With GGA-PBEsol, we obtain for a neutral Cu interstitial in Cd2HgSe3 (Cm) (30-atom cell, from the pure elements) (remark: doubtful: it relaxed to a cell whose proportions differ from the given one's by over 8%) an E_form of 1.37 eV.
With HSE, we obtain for a neutral O interstitial (O_i) in SrAu4ZnIn (I-4m2, #119) (28-atom cell, chemical potentials of the pure elements) (remark: doubtful: it includes the strain energy of another functional's geometry) an E_form of -0.59 eV.